DFT results

1. Ti2W in Cmmm: DFT (r2SCAN) (remark: doubtful: it includes the strain energy of another functional's geometry) formation energy 0.07 eV per atom
2. zinc-blende SiGe in F-43m: DFT (r2SCAN) volume 21.3 Å³ per atom
3. Al3As2Sb in Imm2, no. 44, [100] axis strained uniaxially by +2.4%: PET-MAD-S 1.6+D3(BJ) (machine-learned potential) (remark: without LO-TO splitting) highest zone-center phonon frequency 351 cm⁻¹
4. KCaCO3F in P-6m2, no. 187, biaxial ε_∥ = -2%, (0001) plane: DFT (r2SCAN) mean electron effective mass 0.61 electron masses
5. BiGaSe2Te, freestanding sheet, same cell size and shape as BiSbSe2Te: SCAN (remark: doubtful) electron affinity 5.64 eV
6. Ga4AlAs5 in Cm, no. 8, [010] axis strained uniaxially by +1%: PBE0@PBE calculated band gap 1.58 eV [lab value: Al0.2Ga0.8As (alloy, F-43m): band gap = 1.76 eV (film, low temperature, -400 mV bias, photocurrent onset)]
7. W2MoSi6 in C2/m, no. 12, [100] axis strained uniaxially by -0.75%: PET-OMat-S (machine-learned potential) volume 13.6 Å³ per atom
8. SrHg2Si2 in Imm2, no. 44: DFT (PBE) lattice constant a 4.062 Å, lattice constant b 5.231 Å, lattice constant c 11.26 Å, density 7.568 g/cm³, mean distance to the nearest neighbour 2.714 Å, shortest distance from Si to its first shell of neighbours 2.452 Å